Simulation summary

With vdW-DF3-opt2, we obtain for Bi2SnSe4 [R-3m] a ΔEf of -0.41 eV per atom.
With r²SCAN+rVV10, we obtain for UReB4 [Pbam] a ΔEf of -0.57 eV per atom.
With r2SCAN, we obtain for ScMoB2 [Amm2] a ΔEf of -0.62 eV per atom.
With HSE06, we obtain for Ba3Bi2O8 [R-3m] a ΔEf of -1.73 eV per atom.
With r2SCAN, we obtain for ScPtSn [P-62c] a ΔEf of -1.08 eV per atom.
Calculations on Sc3Te2Se2 [C2/m] with r²SCAN+rVV10 yield a ΔEf of -1.70 eV per atom.
With r²SCAN+U, we obtain for Ti5OsNb18O36 [P3] a ΔEf of -2.71 eV per atom.
With r²SCAN+rVV10, we obtain for Ba5Ga4Se10 [Fmm2] a ΔEf of -1.63 eV per atom.
With HSE06, we obtain for monticellite (CaMgSiO4) a ΔEf of -3.07 eV per atom. In the lab, it shows a formation enthalpy of -2263.1 kJ/mol, or -3.3508 eV/atom (monticellite, 298 K).
Calculations on ZrTi2Ge [P42/n] (ISPIN = 1) with r2SCAN yield a ΔEf of -0.48 eV per atom.
With r2SCAN, we obtain for wurtzite ZnO (ISPIN = 1) a ΔEf of -1.64 eV per atom. Measurements on ZnO (zincite, P63mc) find a formation enthalpy of -348.28 kJ/mol (298 K).
With HSE06, we obtain for Cd(IO3)F [P212121] a ΔEf of -0.94 eV per atom.
With HSE06, we obtain for Ag2CdSiO4 [I-4] a ΔEf of -1.38 eV per atom.
Calculations on NaAg4F5 [I4/mmm] with r²SCAN+rVV10 yield a ΔEf of -1.50 eV per atom.
Calculations on Ba3Sc2F12 [P4/mbm] with r2SCAN yield a ΔEf of -4.28 eV per atom.
With r2SCAN, we obtain for Na3Au2Sn [Fd-3m] a ΔEf of -0.28 eV per atom.
Calculations on Tm3Ag3Sb4 [I-43d] with r2SCAN yield a ΔEf of -0.64 eV per atom.
With r²SCAN+rVV10, we obtain for ordered Hf0.5Ti0.5N [P4/mmm] a ΔEf of -1.97 eV per atom.
With r2SCAN, we obtain for LiSr3RuO6 [R-3c] a ΔEf of -2.46 eV per atom.
Calculations on KFeCl4 [Pnna] with r²SCAN+U+rVV10 yield a ΔEf of -1.49 eV per atom.
Calculations on Sc6Os7Al16 [Fm-3m] with r2SCAN yield a ΔEf of -0.66 eV per atom.
Calculations on CsFeAs [P4/nmm] with r²SCAN+rVV10 yield a ΔEf of -0.36 eV per atom.
Calculations on Hf7NbN8 [Fm-3m] with r2SCAN yield a ΔEf of -1.80 eV per atom.
Calculations on Nd2TeS2 [P-3m1] with r²SCAN+rVV10 yield a ΔEf of -2.19 eV per atom.